First-principles data

Formula & System & Method & Remark & E_vac − E_CBM [eV] \\
\hline
SnGeSe₂ & 2D slab, strained +1.2% along both in-plane axes & HSE06 hybrid DFT & doubtful & 3.54 \\
HfSeTe & 2D slab, strained +1.2% along both in-plane axes & r2SCAN meta-GGA & - & 4.71 \\
InGaSSe & 2D slab & DFT (PBEsol) & doubtful & 4.43 \\
GeSb₂Se₄ & 2D slab, strained +0.75% along both in-plane axes & rev-vdW-DF2 & doubtful & 5.85 \\
Sb₂S₃ (antimony sulfide) & 2D slab & DFT (PBE) & - & 4.29 \\
HfZrN₂I₂ & 2D slab & DFT (PBE) & - & 4.27 \\
CdNiCl₄ & 2D slab & DFT (PBE) & - & 5.38 \\
WS₂ (tungsten disulfide) & 2D slab, strained +3% along both in-plane axes & r2SCAN meta-GGA & - & 4.55 \\
MoSe₂ (molybdenum diselenide) & 2D slab & HSE06 hybrid DFT & - & 3.64 \\
WSSe & sheet, -1.5% biaxial strain in its plane & DFT (PBEsol) & doubtful & 3.31 \\
Bi₂As₄Se₆Te₃ & 2D slab & PBE0@PBE & - & 4.43 \\
Mn2AsPS6 & sheet & r2SCAN+rVV10 & doubtful & 4.57 \\
CdBr₂ (cadmium bromide) & 2D slab, strained -0.75% along both in-plane axes & DFT (PBEsol) & - & 3.80 \\
CdZnCl₄ & 2D slab, strained +1% along both in-plane axes & HSE06@PBE & - & 3.64 \\
Pb₂SSe & 2D slab, strained +0.5% along both in-plane axes & r2SCAN meta-GGA & - & 2.76 \\
GeSSe & 2D slab & DFT (PBE) & doubtful & 5.92 \\